{"formula": "CoSi2", "sg": "Fm-3m", "case": "interstitial F, having pushed one Co off its site", "xc": "PBEsol + defect scattering theory", "remark": "not checked against measurements; less reliable, as a host atom has left its site", "specific residual resistivity (dilute limit) [μΩ cm per at.%]": 27.9}